DFT-r2SCAN run on wurtzite AlN [No. 186], Pd replacing Al, net charge -3 e finished: Pd-N bond length (2 nearest N atoms) = 2.19 Å, Pd–N stretching force constant for the 2 nearest N neighbors = 5.6 eV/Å², palladium–nitrogen separation for the 3rd to 4th closest neighbouring nitrogen atoms = 2.40 Å, spring constant for stretching between palladium and the 3rd to 4th closest nitrogen atoms = 2.3 eV/Å²